Simulation summary

HSE06 predicts that rhombohedral CaLaON in R3m has a computed minimum direct band gap of 2.90 eV and a computed band gap including spin-orbit coupling of 2.86 eV.
HSE06 predicts that monoclinic Ca6AsN2Br3 in C2/m has a computed minimum direct band gap of 2.91 eV and a computed band gap including spin-orbit coupling of 2.90 eV.